crystal; system; method; formed Y-O bond length in the final state (FS) [Å]
hydroxylated bixbyite Y2O3(111) with 3.1×10¹⁴ cm⁻² bridging OH groups; reaction OH* + CF3COOH → O2CCF3* + H2O (surface group's replacement), 1.94 nm² cell; r²SCAN+rVV10; 2.40